## Ga2 S1 Se1 (R3m)
HSE06+D3 results
energy of formation: -0.71 eV per atom

## Be1 C1 N2 (Pnma)
DFT (r2SCAN) results
energy of formation: -0.59 eV per atom